First-principles data

scalar-relativistic ωB97M-V run on neutral Sr atom interacting with a neutral Hf atom in vacuum, energies in the center-of-mass system, collision at zero impact parameter, lowest state found (remark: not checked against measurements) finished: r_min at 300 eV = 0.936 angstrom, r_min at 1000 eV = 0.689 angstrom, r_min at 3000 eV = 0.510 angstrom
scalar-relativistic LDA run on neutral He atom interacting with a neutral Au atom in vacuum, energies in the center-of-mass system, collision at zero impact parameter, lowest state found (remark: not checked against measurements) finished: r_min at 1000 eV = 0.3053 angstrom, r_min at 3000 eV = 0.1864 angstrom
scalar-relativistic LDA run on neutral Zr atom interacting with a neutral Mo atom in vacuum, energies in the center-of-mass system, collision at zero impact parameter, lowest state found (remark: not checked against measurements) finished: r_min at 1000 eV = 0.659 angstrom, r_min at 3000 eV = 0.4697 angstrom
scalar-relativistic MP2 run on neutral Sc atom interacting with a neutral Y atom in vacuum, energies in the center-of-mass system, collision at zero impact parameter, lowest state found (remark: not checked against measurements) finished: r_min at 1 eV = 1.961 angstrom, r_min at 3 eV = 1.821 angstrom, r_min at 10 eV = 1.603 angstrom, r_min at 30 eV = 1.350 angstrom, r_min at 100 eV = 1.062 angstrom, r_min at 300 eV = 0.814 angstrom
scalar-relativistic MP2 run on neutral As atom interacting with a neutral Re atom in vacuum, energies in the center-of-mass system, collision at zero impact parameter, lowest state found (remark: not checked against measurements; lacks spin-orbit coupling, which matters here) finished: r_min at 1 eV = 1.805 angstrom, r_min at 3 eV = 1.732 angstrom, r_min at 10 eV = 1.597 angstrom, r_min at 30 eV = 1.407 angstrom, r_min at 100 eV = 1.142 angstrom, r_min at 300 eV = 0.903 angstrom
scalar-relativistic ωB97M-V run on neutral S atom interacting with a neutral La atom in vacuum, energies in the center-of-mass system, collision at zero impact parameter, lowest state found (remark: not checked against measurements) finished: r_min at 1 eV = 1.775 angstrom, r_min at 3 eV = 1.723 angstrom, r_min at 10 eV = 1.595 angstrom, r_min at 30 eV = 1.399 angstrom, r_min at 100 eV = 1.121 angstrom, r_min at 300 eV = 0.838 angstrom
scalar-relativistic PBE0 run on neutral Sc atom interacting with a neutral Cs atom in vacuum, energies in the center-of-mass system, collision at zero impact parameter, lowest state found (remark: not checked against measurements) finished: r_min at 1 eV = 2.446 angstrom, r_min at 3 eV = 2.162 angstrom, r_min at 10 eV = 1.832 angstrom, r_min at 30 eV = 1.517 angstrom, r_min at 100 eV = 1.167 angstrom, r_min at 300 eV = 0.880 angstrom
scalar-relativistic CCSD(T) run on an isolated pair of neutral Rb and Bi atoms, lowest electronic state found, head-on collision, by centre-of-mass energy (remark: not checked against measurements) finished: r_min at 300 eV = 0.993 angstrom, r_min at 1000 eV = 0.734 angstrom, r_min at 3000 eV = 0.530 angstrom
scalar-relativistic Hartree-Fock run on neutral I atom interacting with a neutral Cs atom in vacuum, energies in the center-of-mass system, collision at zero impact parameter, lowest state found (remark: not checked against measurements) finished: r_min at 1 eV = 2.490 angstrom, r_min at 3 eV = 2.361 angstrom, r_min at 10 eV = 2.101 angstrom, r_min at 30 eV = 1.759 angstrom, r_min at 100 eV = 1.368 angstrom, r_min at 300 eV = 1.047 angstrom
scalar-relativistic CCSD(T) run on neutral Sc atom interacting with a neutral In atom in vacuum, energies in the center-of-mass system, collision at zero impact parameter, lowest state found (remark: not checked against measurements) finished: r_min at 3000 eV = 0.4133 angstrom
scalar-relativistic LDA run on neutral Cl atom interacting with a neutral Se atom in vacuum, energies in the center-of-mass system, collision at zero impact parameter, lowest state found (remark: not checked against measurements) finished: r_min at 1000 eV = 0.520 angstrom, r_min at 3000 eV = 0.3457 angstrom
scalar-relativistic ωB97M-V run on neutral O atom interacting with a neutral Pd atom in vacuum, energies in the center-of-mass system, collision at zero impact parameter, lowest state found (remark: not checked against measurements) finished: r_min at 1 eV = 1.451 angstrom, r_min at 3 eV = 1.383 angstrom, r_min at 10 eV = 1.245 angstrom, r_min at 30 eV = 1.068 angstrom, r_min at 100 eV = 0.843 angstrom, r_min at 300 eV = 0.647 angstrom
scalar-relativistic r²SCAN run on neutral Cl atom interacting with a neutral Ge atom in vacuum, energies in the center-of-mass system, collision at zero impact parameter, lowest state found (remark: not checked against measurements) finished: r_min at 1 eV = 1.626 angstrom, r_min at 3 eV = 1.565 angstrom, r_min at 10 eV = 1.431 angstrom, r_min at 30 eV = 1.237 angstrom, r_min at 100 eV = 0.967 angstrom, r_min at 300 eV = 0.721 angstrom
scalar-relativistic LDA run on an isolated pair of neutral Sc and Sb atoms, lowest electronic state found, head-on collision, by centre-of-mass energy (remark: not checked against measurements) finished: r_min at 1 eV = 1.908 angstrom, r_min at 3 eV = 1.832 angstrom, r_min at 10 eV = 1.656 angstrom, r_min at 30 eV = 1.417 angstrom, r_min at 100 eV = 1.125 angstrom, r_min at 300 eV = 0.851 angstrom
scalar-relativistic r²SCAN run on neutral Be atom interacting with a neutral Sc atom in vacuum, energies in the center-of-mass system, collision at zero impact parameter, lowest state found (remark: not checked against measurements) finished: r_min at 1 eV = 1.800 angstrom, r_min at 3 eV = 1.554 angstrom, r_min at 10 eV = 1.197 angstrom, r_min at 30 eV = 0.944 angstrom, r_min at 100 eV = 0.690 angstrom, r_min at 300 eV = 0.4597 angstrom
scalar-relativistic CCSD(T) run on neutral Ni atom interacting with a neutral Ta atom in vacuum, energies in the center-of-mass system, collision at zero impact parameter, lowest state found (remark: not checked against measurements; less sure, as one determinant describes the pair poorly) finished: r_min at 300 eV = 0.847 angstrom
scalar-relativistic MP2 run on an isolated pair of neutral Rb and Re atoms, lowest electronic state found, head-on collision, by centre-of-mass energy (remark: not checked against measurements; lacks spin-orbit coupling, which matters here; less sure, as one determinant describes the pair poorly) finished: r_min at 1 eV = 2.646 angstrom, r_min at 3 eV = 2.115 angstrom
scalar-relativistic LDA run on neutral Na atom interacting with a neutral Pd atom in vacuum, energies in the center-of-mass system, collision at zero impact parameter, lowest state found (remark: not checked against measurements) finished: r_min at 1000 eV = 0.4971 angstrom, r_min at 3000 eV = 0.3288 angstrom
scalar-relativistic Hartree-Fock run on neutral Ne atom interacting with a neutral Cs atom in vacuum, energies in the center-of-mass system, collision at zero impact parameter, lowest state found (remark: not checked against measurements) finished: r_min at 1 eV = 2.346 angstrom, r_min at 3 eV = 2.022 angstrom, r_min at 10 eV = 1.656 angstrom, r_min at 30 eV = 1.309 angstrom, r_min at 100 eV = 0.994 angstrom, r_min at 300 eV = 0.759 angstrom
scalar-relativistic PBE0 run on neutral Mg atom interacting with a neutral Xe atom in vacuum, energies in the center-of-mass system, collision at zero impact parameter, lowest state found (remark: not checked against measurements) finished: r_min at 1000 eV = 0.539 angstrom, r_min at 3000 eV = 0.3604 angstrom
scalar-relativistic Hartree-Fock run on neutral As atom interacting with a neutral Te atom in vacuum, energies in the center-of-mass system, collision at zero impact parameter, lowest state found (remark: not checked against measurements) finished: r_min at 1 eV = 2.037 angstrom, r_min at 3 eV = 1.917 angstrom, r_min at 10 eV = 1.708 angstrom, r_min at 30 eV = 1.465 angstrom, r_min at 100 eV = 1.164 angstrom, r_min at 300 eV = 0.912 angstrom
scalar-relativistic CCSD(T) run on neutral F atom interacting with a neutral Au atom in vacuum, energies in the center-of-mass system, collision at zero impact parameter, lowest state found (remark: not checked against measurements) finished: r_min at 1 eV = 1.519 angstrom, r_min at 3 eV = 1.458 angstrom, r_min at 10 eV = 1.332 angstrom, r_min at 30 eV = 1.164 angstrom, r_min at 100 eV = 0.937 angstrom, r_min at 300 eV = 0.721 angstrom
scalar-relativistic Hartree-Fock run on neutral Si atom interacting with a neutral Nb atom in vacuum, energies in the center-of-mass system, collision at zero impact parameter, lowest state found (remark: not checked against measurements) finished: r_min at 1000 eV = 0.520 angstrom, r_min at 3000 eV = 0.3462 angstrom
scalar-relativistic CCSD(T) run on neutral N atom interacting with a neutral Ti atom in vacuum, energies in the center-of-mass system, collision at zero impact parameter, lowest state found (remark: not checked against measurements) finished: r_min at 1000 eV = 0.3447 angstrom, r_min at 3000 eV = 0.2118 angstrom
scalar-relativistic CCSD(T) run on neutral Ar atom interacting with a neutral Sc atom in vacuum, energies in the center-of-mass system, collision at zero impact parameter, lowest state found (remark: not checked against measurements) finished: r_min at 1000 eV = 0.4713 angstrom, r_min at 3000 eV = 0.3069 angstrom
scalar-relativistic r²SCAN run on neutral N atom interacting with a neutral Os atom in vacuum, energies in the center-of-mass system, collision at zero impact parameter, lowest state found (remark: not checked against measurements) finished: r_min at 300 eV = 0.663 angstrom, r_min at 1000 eV = 0.4636 angstrom, r_min at 3000 eV = 0.3128 angstrom
scalar-relativistic Hartree-Fock run on an isolated pair of neutral P and Pt atoms, lowest electronic state found, head-on collision, by centre-of-mass energy (remark: not checked against measurements; lacks spin-orbit coupling, which matters here) finished: r_min at 1 eV = 1.795 angstrom, r_min at 3 eV = 1.681 angstrom, r_min at 10 eV = 1.504 angstrom, r_min at 30 eV = 1.299 angstrom, r_min at 100 eV = 1.049 angstrom
scalar-relativistic Hartree-Fock run on neutral He atom interacting with a neutral Sn atom in vacuum, energies in the center-of-mass system, collision at zero impact parameter, lowest state found (remark: not checked against measurements) finished: r_min at 1000 eV = 0.2834 angstrom, r_min at 3000 eV = 0.1606 angstrom
scalar-relativistic r²SCAN run on neutral Ni atom interacting with a neutral Pt atom in vacuum, energies in the center-of-mass system, collision at zero impact parameter, lowest state found (remark: not checked against measurements; lacks spin-orbit coupling, which matters here) finished: r_min at 1 eV = 1.713 angstrom, r_min at 3 eV = 1.652 angstrom, r_min at 10 eV = 1.514 angstrom, r_min at 30 eV = 1.326 angstrom, r_min at 100 eV = 1.087 angstrom
scalar-relativistic LDA run on neutral Mo atom interacting with a neutral In atom in vacuum, energies in the center-of-mass system, collision at zero impact parameter, lowest state found (remark: not checked against measurements) finished: r_min at 1000 eV = 0.698 angstrom, r_min at 3000 eV = 0.4973 angstrom
scalar-relativistic ωB97M-V run on an isolated pair of neutral Tc and Hg atoms, lowest electronic state found, head-on collision, by centre-of-mass energy (remark: not checked against measurements) finished: r_min at 1000 eV = 0.741 angstrom, r_min at 3000 eV = 0.542 angstrom
scalar-relativistic r²SCAN run on neutral Lu atom interacting with a neutral Au atom in vacuum, energies in the center-of-mass system, collision at zero impact parameter, lowest state found (remark: not checked against measurements) finished: r_min at 1 eV = 1.922 angstrom, r_min at 3 eV = 1.849 angstrom, r_min at 10 eV = 1.691 angstrom, r_min at 30 eV = 1.482 angstrom, r_min at 100 eV = 1.223 angstrom, r_min at 300 eV = 0.993 angstrom